Simulation summary

Within LAK on r2SCAN geometries, an O atom (bonded to 1 In and 2 Ga; 3.34 Å from the defect) at interstitial H (charge -1; as H on metal; nearest metals Ga at 1.6 Å, Ga at 2.9 Å, In at 2.9 Å, In at 3.0 Å and Ga at 3.2 Å) in amorphous In-Ga oxide (In:Ga = 3:1) (remark: such values missed their lab check; a learned potential made the glass; usually not the lowest form at this charge) is found to have a ¹⁷O C_Q of 4.26 MHz. Within r²SCAN, an O atom (bonded to 2 Ga and 1 Zn; 3.85 Å from the defect) at interstitial H (charge -1; as a hydroxyl; nearest metals Ga at 2.4 Å, Zn at 2.4 Å, In at 2.5 Å, In at 2.8 Å and Ga at 3.3 Å) in amorphous InGaZnO4 cooled from the melt at 3 K/ps (remark: such values missed their lab check; a learned potential made the glass; it may ionize in a larger cell; metals trap two of the electrons, and in HSE06 such forms are almost never as stable as charge +1; includes a lasting rearrangement of the glass; the sign means little, as η is near 1) is found to have a ¹⁷O C_Q of -5.34 MHz and an EFG asymmetry parameter η of 0.98. An O atom (bonded to 2 In and 1 Ga; to 3 In and 1 Ga without the defect; 3.93 Å from the defect) at an O vacancy holding one H (charge -1; as H on metal; the missing O was bonded to 2 In and 2 Ga; nearest metals In at 1.9 Å, Ga at 1.9 Å, Ga at 2.1 Å, In at 2.6 Å and Ga at 3.5 Å) in amorphous In-Ga mixed oxide with a molar In-to-Ga ratio of 2:1 was studied in LAK on r2SCAN geometries (remark: such values missed their lab check; a learned potential made the glass; metals trap two of the electrons, and in HSE06 such forms are almost never as stable as charge +1), where its ¹⁷O C_Q equals 2.82 MHz. Within HSE06 on r2SCAN geometries, an O atom (bonded to 1 In and 3 Zn; 3.88 Å from the defect) at an O vacancy with one H 3.6 Å away (charge -1; as H on metal; the missing O was bonded to 1 In and 3 Zn; the metals nearest to the vacant site are In at 2.0 Å, Zn at 2.1 Å, In at 2.4 Å, In at 2.6 Å and Zn at 3.1 Å) in amorphous In-Zn mixed oxide with a molar In-to-Zn ratio of 1:1 (remark: such values missed their lab check; a learned potential made the glass; it may ionize in a larger cell; metals trap two of the electrons, and in HSE06 such forms are almost never as stable as charge +1) is found to have a ¹⁷O C_Q of 1.67 MHz. Within HSE06 on r2SCAN geometries, an O atom (bonded to 1 In and 3 Zn; 2.58 Å from the defect) at an O vacancy holding one H (charge -1; as H on metal; the missing O was bonded to 2 In and 1 Zn; nearest metals In at 1.7 Å, Zn at 1.8 Å, In at 2.6 Å, Zn at 2.8 Å and In at 3.0 Å) in amorphous In-Zn mixed oxide with a molar In-to-Zn ratio of 1:5 (remark: such values missed their lab check; a learned potential made the glass; it may ionize in a larger cell; metals trap two of the electrons, and in HSE06 such forms are almost never as stable as charge +1; the sign means little, as η is near 1) is found to have a ¹⁷O C_Q of -3.29 MHz. An O atom (bonded to 2 Ga and 1 Zn; 3.64 Å from the defect) at interstitial H (charge +1; as a hydroxyl; nearest metals Ga at 2.4 Å, Zn at 2.5 Å, Zn at 2.6 Å, Ga at 2.8 Å and Ga at 3.1 Å) in amorphous Ga-Zn mixed oxide with a molar Ga-to-Zn ratio of 2:1 was studied in LAK on r2SCAN geometries (remark: such values missed their lab check; a learned potential made the glass), where its ¹⁷O C_Q equals 5.24 MHz. An O atom (bonded to 3 Ga; 2.92 Å from the defect) at an O vacancy holding two H (charge 0; as two H on metals; the missing O was bonded to 3 Ga; nearest metals Ga at 1.7 Å, Ga at 2.1 Å, Ga at 2.9 Å, Ga at 3.2 Å and Ga at 3.5 Å) in a-Ga2O3 was studied in r²SCAN (remark: such values missed their lab check; a learned potential made the glass), where its ¹⁷O C_Q equals 5.62 MHz and its EFG asymmetry parameter η equals 0.10. An O atom (neighbours In at 2.04 Å (which has 5 O), In at 2.08 Å (5 O), In at 2.11 Å (5 O); 2.85 Å from the defect) at an O vacancy with one H 3.6 Å away (charge -1; as H on metal; the missing O was bonded to 2 In and 1 Zn; the metals nearest to the vacant site are In at 1.6 Å, In at 2.1 Å, In at 2.2 Å, Zn at 2.6 Å and Zn at 3.1 Å) in amorphous In-Ga-Zn-O (In:Ga:Zn = 3:1:1) was studied in HSE06 on r2SCAN geometries (remark: such values missed their lab check; a learned potential made the glass; it may ionize in a larger cell; metals trap two of the electrons, and in HSE06 such forms are almost never as stable as charge +1), where its ¹⁷O C_Q equals 5.26 MHz and its EFG asymmetry parameter η equals 0.56. Within r²SCAN, an O atom (bonded to 3 In and 1 Zn; 3.66 Å from the defect) at an O vacancy with one H 2.5 Å away (charge -1; as H on metal; the missing O was bonded to 2 In and 1 Ga; the metals nearest to the vacant site are In at 1.4 Å, Ga at 1.6 Å, In at 2.2 Å, In at 3.2 Å and In at 3.5 Å) in amorphous In-Ga-Zn-O (In:Ga:Zn = 10:1:1) (remark: such values missed their lab check; a learned potential made the glass; metals trap two of the electrons, and in HSE06 such forms are almost never as stable as charge +1) is found to have a ¹⁷O C_Q of -4.42 MHz and an EFG asymmetry parameter η of 0.63. Within HSE06 on r2SCAN geometries, an O atom (bonded to 2 In and 1 Ga; 3.61 Å from the defect) at interstitial H (charge -1; as H on metal; nearest metals Ga at 1.6 Å, Ga at 1.8 Å, Ga at 2.9 Å, Ga at 3.1 Å and In at 3.2 Å) in amorphous In-Ga mixed oxide with a molar In-to-Ga ratio of 1:2 (remark: such values missed their lab check; a learned potential made the glass; usually not the lowest form at this charge; includes a lasting rearrangement of the glass) is found to have a ¹⁷O C_Q of 5.52 MHz. Within r²SCAN, an O atom (bonded to 4 In; 2.81 Å from the defect) at an O vacancy (charge +2; the missing O was bonded to 4 In; nearest metals In at 2.1 Å, In at 2.1 Å, In at 2.6 Å, In at 3.0 Å and In at 3.5 Å) in a-In2O3 (remark: such values missed their lab check; a learned potential made the glass) is found to have a ¹⁷O C_Q of 2.20 MHz and an EFG asymmetry parameter η of 0.60. Within HSE06 on r2SCAN geometries, an O atom (bonded to 4 Zn at 1.93 to 2.05 Å) in amorphous In-Ga-Zn-O (In:Ga:Zn = 1:1:4) (quenched, defect-free, sample ID 6) (remark: such values missed their lab check; a learned potential made the glass) is found to have a ¹⁷O C_Q of 3.78 MHz. An O atom (bonded to 1 In and 2 Ga at 1.90 to 2.08 Å) in amorphous In-Ga mixed oxide with a molar In-to-Ga ratio of 1:1 (quenched, defect-free, sample ID 6) was studied in r²SCAN (remark: such values missed their lab check; a learned potential made the glass), where its ¹⁷O C_Q equals 5.07 MHz and its EFG asymmetry parameter η equals 0.32. Within r²SCAN, an O atom (bonded to 3 In at 2.06 to 2.16 Å) in amorphous In-Ga-Zn oxide (In:Ga:Zn = 2:1:2) (defect-free, quenched sample 7) (remark: such values missed their lab check; a learned potential made the glass) is found to have a ¹⁷O C_Q of 4.02 MHz and an EFG asymmetry parameter η of 0.29. An O atom (bonded to 1 In, 1 Ga and 1 Zn; 3.09 Å from the defect) at an O vacancy with one H 2.4 Å away (charge -1; as H on metal; the missing O was bonded to 3 Ga; the metals nearest to the vacant site are Ga at 1.4 Å, Zn at 2.0 Å, Ga at 2.3 Å, Zn at 3.0 Å and Ga at 3.2 Å) in amorphous In-Ga-Zn oxide (In:Ga:Zn = 1:2:1) was studied in HSE06 on r2SCAN geometries (remark: such values missed their lab check; a learned potential made the glass; metals trap two of the electrons, and in HSE06 such forms are almost never as stable as charge +1), where its ¹⁷O C_Q equals 4.69 MHz. Within r²SCAN, an O atom (bonded to 1 In and 2 Ga; 2.79 Å from the defect) at an O vacancy holding one H (charge -1; as H on metal; the missing O was bonded to 2 In and 2 Ga; nearest metals Ga at 1.6 Å, Ga at 1.7 Å, In at 2.5 Å, In at 2.9 Å and In at 3.5 Å) in amorphous In-Ga-Zn oxide (In:Ga:Zn = 3:2:1) (remark: such values missed their lab check; a learned potential made the glass; metals trap two of the electrons, and in HSE06 such forms are almost never as stable as charge +1; includes a lasting rearrangement of the glass) is found to have a ¹⁷O C_Q of 4.47 MHz and an EFG asymmetry parameter η of 0.71. Within HSE06 on r2SCAN geometries, an O atom (of a hydroxyl; neighbours In at 2.32 Å (which has 6 O), In at 2.34 Å (5 O), In at 2.35 Å (6 O); H at 0.989 Å; 0.99 Å from the defect) at interstitial H (charge +1; as a hydroxyl; nearest metals In at 2.7 Å, Zn at 2.9 Å, In at 3.0 Å, Zn at 3.0 Å and In at 3.0 Å) in amorphous In-Ga-Zn-O (In:Ga:Zn = 2:2:1) (remark: such values missed their lab check; a learned potential made the glass; includes a lasting rearrangement of the glass) is found to have a ¹⁷O C_Q of -4.46 MHz and an EFG asymmetry parameter η of 0.45. Within LAK on r2SCAN geometries, an O atom (bonded to 3 In and 1 Ga; 2.61 Å from the defect) at an O vacancy holding one H (charge -1; as H on metal; the missing O was bonded to 2 In and 1 Ga; nearest metals In at 2.0 Å, In at 2.1 Å, Ga at 2.1 Å, Zn at 2.7 Å and Zn at 3.2 Å) in amorphous In-Ga-Zn-O (In:Ga:Zn = 2:1:1) (remark: such values missed their lab check; a learned potential made the glass; it may ionize in a larger cell; metals trap two of the electrons, and in HSE06 such forms are almost never as stable as charge +1) is found to have a ¹⁷O C_Q of -3.59 MHz. Within r²SCAN, an O atom (bonded to 2 In and 2 Ga; 3.95 Å from the defect) at an O vacancy (charge 0; the missing O was bonded to 2 In and 2 Zn; nearest metals In at 1.7 Å, Zn at 1.7 Å, In at 2.4 Å, Zn at 2.7 Å and Zn at 3.1 Å) in amorphous In-Ga-Zn-O (In:Ga:Zn = 5:1:6) (remark: such values missed their lab check; a learned potential made the glass) is found to have a ¹⁷O C_Q of 3.23 MHz and an EFG asymmetry parameter η of 0.38. Within HSE06 on r2SCAN geometries, an O atom (bonded to 2 Ga and 2 Zn at 1.86 to 2.18 Å) in amorphous In-Ga-Zn-O (In:Ga:Zn = 1:3:2) (quenched, defect-free, sample ID 6) (remark: such values missed their lab check; a learned potential made the glass) is found to have a ¹⁷O C_Q of -2.89 MHz. Within r²SCAN, an O atom (bonded to 1 In and 2 Zn; to 1 In and 3 Zn without the defect; 3.06 Å from the defect) at an O vacancy holding one H (charge -1; as H on metal; the missing O was bonded to 4 Zn; nearest metals Zn at 1.7 Å, Zn at 1.7 Å, Zn at 1.9 Å, Zn at 2.3 Å and Zn at 3.2 Å) in amorphous In-Zn mixed oxide with a molar In-to-Zn ratio of 1:2 (remark: such values missed their lab check; a learned potential made the glass; it may ionize in a larger cell; metals trap two of the electrons, and in HSE06 such forms are almost never as stable as charge +1) is found to have a ¹⁷O C_Q of 3.90 MHz and an EFG asymmetry parameter η of 0.49. Within HSE06 on r2SCAN geometries, an O atom (bonded to 4 In; 2.98 Å from the defect) at an O vacancy holding two H (charge +2; as one H on metal and a hydroxyl; the missing O was bonded to 2 In and 1 Zn; nearest metals Zn at 1.9 Å, In at 2.3 Å, In at 2.5 Å, Zn at 2.7 Å and In at 3.4 Å) in amorphous In-Zn mixed oxide with a molar In-to-Zn ratio of 5:1 (remark: such values missed their lab check; a learned potential made the glass) is found to have a ¹⁷O C_Q of -2.58 MHz. An O atom (of a hydroxyl; neighbours In at 2.09 Å (which has 5 O), In at 2.28 Å (6 O), In at 2.41 Å (6 O); H at 0.972 Å; 0.97 Å from the defect) at interstitial H (charge +1; as a hydroxyl; nearest metals In at 2.5 Å, In at 2.5 Å, In at 2.8 Å, In at 3.0 Å and In at 3.3 Å) in amorphous In-Ga-Zn-O (In:Ga:Zn = 4:1:1) was studied in LAK on r2SCAN geometries (remark: such values missed their lab check; a learned potential made the glass), where its ¹⁷O C_Q equals -5.80 MHz and its EFG asymmetry parameter η equals 0.48. An O atom (bonded to 3 In and 1 Zn at 1.98 to 2.33 Å) in amorphous In-Ga-Zn-O (In:Ga:Zn = 2:3:1) (quenched, defect-free, sample ID 8) was studied in r²SCAN (remark: such values missed their lab check; a learned potential made the glass), where its ¹⁷O C_Q equals 3.09 MHz and its EFG asymmetry parameter η equals 0.89.